Computed values

## Be2 Ge1 P4 Si1 (I4̄)
r2SCAN results
largest linear electro-optic coefficient: 1.17 pm/V
max. electro-optic FOM (n³r): 32.4 pm/V
largest electro-optic n³r normalised to the permittivity along the field: 3.13 pm/V

## In1 Sb1 Se3 (Cmc2₁)
r2SCAN and r2SCAN+rVV10 results
largest linear electro-optic coefficient: 11.4 pm/V
max. electro-optic FOM (n³r): 502 pm/V
largest electro-optic n³r normalised to the permittivity along the field: 15.4 pm/V

## S1 Si2 Te3 (Cm)
r2SCAN and r2SCAN+rVV10 results
largest linear electro-optic coefficient: 2.09 pm/V
max. electro-optic FOM (n³r): 28.8 pm/V
largest electro-optic n³r normalised to the permittivity along the field: 4.53 pm/V

## SrCuPS4 (I-4)
r2SCAN and r2SCAN+rVV10 results
largest linear electro-optic coefficient: 10.9 pm/V
max. electro-optic FOM (n³r): 127 pm/V
largest electro-optic n³r normalised to the permittivity along the field: 12.3 pm/V

## ferroelectric SrBi₂Ta₂O₉
r2SCAN results
largest linear electro-optic coefficient: 19.6 pm/V
max. electro-optic FOM (n³r): 235 pm/V
largest electro-optic n³r normalised to the permittivity along the field: 3.32 pm/V

## Sr6Sc2Al4O15 (C2)
r2SCAN results
largest linear electro-optic coefficient: 1.91 pm/V
max. electro-optic FOM (n³r): 11.8 pm/V
largest electro-optic n³r normalised to the permittivity along the field: 0.65 pm/V

## Ba5 O1 S4 (I4)
r2SCAN and r2SCAN+rVV10 results
largest linear electro-optic coefficient: 3.78 pm/V
max. electro-optic FOM (n³r): 34.6 pm/V
largest electro-optic n³r normalised to the permittivity along the field: 1.62 pm/V

## Al1 In1 Mg1 Se4 (I4̄)
r2SCAN and r2SCAN+rVV10 results
largest linear electro-optic coefficient: 3.69 pm/V
max. electro-optic FOM (n³r): 46.5 pm/V
largest electro-optic n³r normalised to the permittivity along the field: 5.67 pm/V

## Al1 Ga1 Se4 Zn1 (I4̄)
r2SCAN results
largest linear electro-optic coefficient: 2.66 pm/V
max. electro-optic FOM (n³r): 41.0 pm/V
largest electro-optic n³r normalised to the permittivity along the field: 4.48 pm/V

## wurtzite-stannite Cu₂CdSiSe₄
r2SCAN results
largest linear electro-optic coefficient: 2.33 pm/V
max. electro-optic FOM (n³r): 56.5 pm/V
largest electro-optic n³r normalised to the permittivity along the field: 5.20 pm/V

## Ge2 N3 Na1 (Cmc2₁)
r2SCAN results
largest linear electro-optic coefficient: 0.74 pm/V
max. electro-optic FOM (n³r): 8.01 pm/V
largest electro-optic n³r normalised to the permittivity along the field: 0.84 pm/V

## Al1 Ca1 H1 Si1 (P3m1)
r2SCAN results
largest linear electro-optic coefficient: 8.87 pm/V
max. electro-optic FOM (n³r): 315 pm/V
largest electro-optic n³r normalised to the permittivity along the field: 15.0 pm/V

## B5 Ca3 La3 O15 (P6₃mc)
r2SCAN results
largest linear electro-optic coefficient: 0.35 pm/V
max. electro-optic FOM (n³r): 2.26 pm/V
largest electro-optic n³r normalised to the permittivity along the field: 0.17 pm/V

## Sr14Sn3As12 (R3)
r2SCAN and r2SCAN+rVV10 results
largest linear electro-optic coefficient: 2.57 pm/V
max. electro-optic FOM (n³r): 75.1 pm/V
largest electro-optic n³r normalised to the permittivity along the field: 3.84 pm/V

## La3Y13O24 (P1)
r2SCAN results
largest linear electro-optic coefficient: 0.30 pm/V
max. electro-optic FOM (n³r): 2.25 pm/V
largest electro-optic n³r normalised to the permittivity along the field: 0.16 pm/V

## chalcopyrite ZnSiAs2 (I-42d)
r2SCAN results
largest linear electro-optic coefficient: 2.94 pm/V
max. electro-optic FOM (n³r): 108 pm/V
largest electro-optic n³r normalised to the permittivity along the field: 8.50 pm/V

## Cu1 Er3 S7 Si1 (P6₃)
r2SCAN results
largest linear electro-optic coefficient: 1.35 pm/V
max. electro-optic FOM (n³r): 23.4 pm/V
largest electro-optic n³r normalised to the permittivity along the field: 1.43 pm/V

## MgCd2Te3 (Cc)
r2SCAN and r2SCAN+rVV10 results
largest linear electro-optic coefficient: 5.15 pm/V
max. electro-optic FOM (n³r): 84.4 pm/V
largest electro-optic n³r normalised to the permittivity along the field: 9.16 pm/V

## Ba5 Ga6 O14 (Cmc2₁)
r2SCAN results
largest linear electro-optic coefficient: 0.54 pm/V
max. electro-optic FOM (n³r): 3.37 pm/V
largest electro-optic n³r normalised to the permittivity along the field: 0.36 pm/V

## defect chalcopyrite HgIn₂Te₄ (I4̄)
r2SCAN and r2SCAN+rVV10 results
largest linear electro-optic coefficient: 8.78 pm/V
max. electro-optic FOM (n³r): 265 pm/V
largest electro-optic n³r normalised to the permittivity along the field: 19.1 pm/V

## K₃B₃O₄(OH)₄·2H₂O (Cmc2₁)
r2SCAN results
largest linear electro-optic coefficient: 1.40 pm/V
max. electro-optic FOM (n³r): 4.66 pm/V
largest electro-optic n³r normalised to the permittivity along the field: 0.75 pm/V

## Ge3Si13 (P1)
r2SCAN results
largest linear electro-optic coefficient: 0.02 pm/V
max. electro-optic FOM (n³r): 0.90 pm/V
largest electro-optic n³r normalised to the permittivity along the field: 0.07 pm/V

## Li₂SeO₄·H₂O (P2₁)
r2SCAN results
largest linear electro-optic coefficient: 1.13 pm/V
max. electro-optic FOM (n³r): 4.07 pm/V
largest electro-optic n³r normalised to the permittivity along the field: 0.66 pm/V

## Se4 Sn3 Sr1 (Pm)
r2SCAN and r2SCAN+rVV10 results
largest linear electro-optic coefficient: 13.6 pm/V
max. electro-optic FOM (n³r): 544 pm/V
largest electro-optic n³r normalised to the permittivity along the field: 12.7 pm/V

## Cd4 S1 Se2 Te1 (I4̄2m)
r2SCAN and r2SCAN+rVV10 results
largest linear electro-optic coefficient: 4.62 pm/V
max. electro-optic FOM (n³r): 77.9 pm/V
largest electro-optic n³r normalised to the permittivity along the field: 7.79 pm/V

## Al4B6O15 (R3)
r2SCAN results
largest linear electro-optic coefficient: 1.08 pm/V
max. electro-optic FOM (n³r): 4.38 pm/V
largest electro-optic n³r normalised to the permittivity along the field: 0.82 pm/V

## Hg1 Mg3 Te4 (P4̄3m)
r2SCAN and r2SCAN+rVV10 results
largest linear electro-optic coefficient: 7.37 pm/V
max. electro-optic FOM (n³r): 116 pm/V
largest electro-optic n³r normalised to the permittivity along the field: 11.7 pm/V
refr. index: 2.508

## 2H-SiC (P63mc)
r2SCAN results
largest linear electro-optic coefficient: 0.53 pm/V
max. electro-optic FOM (n³r): 9.47 pm/V
largest electro-optic n³r normalised to the permittivity along the field: 0.88 pm/V

## Ca1 Hf2 O6 Sr1 (Pmc2₁)
r2SCAN results
largest linear electro-optic coefficient: 0.91 pm/V
max. electro-optic FOM (n³r): 7.51 pm/V
largest electro-optic n³r normalised to the permittivity along the field: 0.23 pm/V

## GaAl3As4 (P-43m)
r2SCAN results
largest linear electro-optic coefficient: 1.56 pm/V
max. electro-optic FOM (n³r): 41.8 pm/V
largest electro-optic n³r normalised to the permittivity along the field: 3.81 pm/V
refr. index: 2.994
lab value: Al0.75Ga0.25As (alloy, F-43m): refractive index = 3.08 (film, at 1310 nm, m-line grating coupling)

## Ag3 F7 Pd1 (Cm)
r2SCAN results
largest linear electro-optic coefficient: 11.7 pm/V
max. electro-optic FOM (n³r): 133 pm/V
largest electro-optic n³r normalised to the permittivity along the field: 15.0 pm/V

## CuBe2GaSe4 (I-42m)
r2SCAN results
largest linear electro-optic coefficient: 0.85 pm/V
max. electro-optic FOM (n³r): 15.7 pm/V
largest electro-optic n³r normalised to the permittivity along the field: 1.70 pm/V